Computed values

In2Al3P2Sb3 in R3m by PET-MAD-S 1.6 (machine-learned potential) -> wavenumber of the lowest-lying optical phonon at the Brillouin zone centre (negative if imaginary) 29.77 1/cm
MnTe2 in R-3m, -2.4% biaxial strain in the (0001) plane, other dimensions held by DFT (LDA) -> magnetic moment 0.90 μ_B/atom